Simulation summary

When Li2ZrBr6 (space group P-31m) is calculated with HSE06+D3(BJ) (remark: doubtful: it includes the strain energy of another functional's geometry), the energy of formation is -1.84 eV/atom.
We ran DFT-PBEsol on trigonal HfZrSbAs (space group P3m1, trigonal) and found that its energy of formation is -0.95 eV/atom.
We ran PET-OMat-S (machine-learned potential) on orthorhombic AsGa3N4 (space group Pmm2, orthorhombic) and found that its energy of formation is -0.05 eV/atom.
We ran DFT-PBEsol on trigonal CsScZnF6 (space group P312, trigonal) and found that its energy of formation is -3.18 eV/atom.
When trigonal LuCu3P2 (space group P-3m1, trigonal) is calculated with rev-vdW-DF2, the energy of formation is -0.54 eV/atom.
We ran r2SCAN+rVV10 on monoclinic WNb3S7Te (space group Pm, monoclinic) and found that its energy of formation is -1.09 eV/atom.
When cubic ThRhP (space group F-43m, cubic) is calculated with hybrid DFT (HSE06), the energy of formation is -1.28 eV/atom.
We ran LAK on HfIr5Al4 (space group P4/mmm) (remark: doubtful: it includes the strain energy of another functional's geometry) and found that its energy of formation is -1.11 eV/atom.
When La2NiHfO6 (space group R-3) is calculated with r2SCAN+rVV10 (remark: not the ground state; doubtful: it includes the strain energy of another functional's geometry), the energy of formation is -3.30 eV/atom.
We ran DFT (LDA) on tetragonal Tl4CdHgSi2Se8 (space group P-42m, tetragonal) (remark: doubtful: it includes the strain energy of another functional's geometry) and found that its energy of formation is -0.37 eV/atom.
When SnGeSSe (space group P21/m) is calculated with optB88-vdW (remark: doubtful: it includes the strain energy of another functional's geometry), the energy of formation is -0.43 eV/atom.
When rhombohedral InAl4PAs4 (space group R3m, rhombohedral) is calculated with DFT (LDA), the energy of formation is -0.44 eV/atom.
We ran optB88-vdW on GeC (space group P-6m2) (remark: doubtful: it includes the strain energy of another functional's geometry) and found that its energy of formation is 1.57 eV/atom.
We ran r2SCAN+rVV10 on orthorhombic AgLa2O3H (space group Immm, orthorhombic) (remark: doubtful: it includes the strain energy of another functional's geometry) and found that its energy of formation is -2.26 eV/atom.
When LuCr4Cu3O12 (space group Im-3) is calculated with DFT (r2SCAN) (remark: doubtful), the energy of formation is -1.99 eV/atom.
When hexagonal CaAuAs (space group P-6m2, hexagonal) is calculated with hybrid DFT (HSE06) (remark: doubtful: it includes the strain energy of another functional's geometry), the energy of formation is -0.90 eV/atom.
When trigonal HfZr3S6Se2 (space group P3m1, trigonal) is calculated with optB88-vdW (remark: doubtful: it includes the strain energy of another functional's geometry), the energy of formation is -1.77 eV/atom.
We ran MS-PBEl on hexagonal LaCo3CuC (space group P6/mmm, hexagonal) (remark: doubtful: it includes the strain energy of another functional's geometry) and found that its energy of formation is -0.10 eV/atom.
When trigonal Sn2CdBr6 (space group P-31m, trigonal) is calculated with DFT (LDA) (remark: doubtful: it includes the strain energy of another functional's geometry), the energy of formation is -1.03 eV/atom.
When monoclinic Sn3Ge5Se8 (space group Cm, monoclinic) is calculated with PET-MAD-S 1.6 (machine-learned potential) (remark: doubtful: it relaxed to a cell whose proportions differ from the given one's by over 8%), the energy of formation is -0.25 eV/atom.
When Ti7P3 (space group P63mc) is calculated with PET-OMat-S (machine-learned potential), the energy of formation is -0.95 eV/atom.
When HfZrNbN3 (space group P3m1) is calculated with RPA@r2SCAN, the energy of formation is -1.57 eV/atom.
We ran SCAN on trigonal Ti2SnPtS8 (space group P3m1, trigonal) (remark: doubtful: it includes the strain energy of another functional's geometry) and found that its energy of formation is -0.99 eV/atom.
We ran HSE06+D3(BJ) on Hf2Zr2NbS10 (space group P3m1) (remark: doubtful: it includes the strain energy of another functional's geometry) and found that its energy of formation is -1.69 eV/atom.
We ran DFT-PBEsol on tetragonal TiAu5As (space group P4/mmm, tetragonal) and found that its energy of formation is -0.06 eV/atom.
When LaSc3O6 (space group R-3) is calculated with DFT-PBEsol, the energy of formation is -3.48 eV/atom.
We ran SCAN on orthorhombic CsRbAgBi (space group Amm2, orthorhombic) and found that its energy of formation is -0.39 eV/atom.
We ran MACE-MPA-0 (machine-learned potential) on tetragonal MoFeIr2 (space group P4/mmm, tetragonal) and found that its energy of formation is -0.18 eV/atom.
When rhombohedral Y6NbS12 (space group R-3, rhombohedral) is calculated with DFT (r2SCAN), the energy of formation is -2.01 eV/atom.
When orthorhombic Cu3ZnAl2 (space group Immm, orthorhombic) is calculated with AM05 (remark: doubtful: it includes the strain energy of another functional's geometry), the energy of formation is -0.19 eV/atom.
When trigonal CuAuAgSn2 (space group P3m1, trigonal) is calculated with RPA@r2SCAN (remark: doubtful: it includes the strain energy of another functional's geometry), the energy of formation is 0.10 eV/atom.
When trigonal Ti2Mo2SSe7 (space group P3m1, trigonal) is calculated with rev-vdW-DF2, the energy of formation is -0.87 eV/atom.